First-principles data

transition-state theory on r2SCAN+rVV10 gives (cyclopentadienyl)indium adsorbed on a full inhibitor layer of (dimethylamino)trimethylsilane (bound by SiMe3(NMe2) + H* → SiC3H9* + C2H7N; 2.5 per nm²) on amorphous HfO2 surface bearing 6.7 OH groups per nm² (1.19 nm² cell, gas at 10 Pa) (remark: not checked against measurements; one patch of a glass that a learned potential made; with estimated vibrations) a log10(equilibrium coverage) of the molecularly adsorbed species at 250 °C, as a fraction of sites and with reactions neglected of -6.5.